DFT results

r2SCAN meta-GGA predicts that N2 W1 Zn1 (No. 186) has a cell parameter a of 2.923 Å and a c-axis length of 11.48 Å.